First-principles data

We ran DFT-PBEsol on a neutral missing boron atom in B2SbAs in P-4m2 (32-atom host supercell) and found that its mean outward relaxation of the nearest neighbours around the defect is -0.070 Å and its maximum atomic displacement in the host lattice is 0.211 Å.